Simulation summary

RPBE on rescaled r2SCAN geometries gives the bound O–vacancy pair, with the vacancy on the N site, in tetragonal TiTaN₂ [I4₁/amd] (remark: not checked against measurements; the real crystal is probably full of vacancies, unlike this ideal one) a log₁₀ c_v for 50% O trapping at 100 °C (c_v in vacancies per host atom) of -59.0, a log₁₀ c_v for 50% O trapping at 400 °C (c_v in vacancies per host atom) of -33.1 and a log₁₀ c_v for 50% O trapping at 800 °C (c_v in vacancies per host atom) of -21.1.